We ran DFT-r2SCAN on the (2 0 1) facet of La3NbO7 (space group Cmcm, #63) and found that its surface energy σ is 1.12 J/m².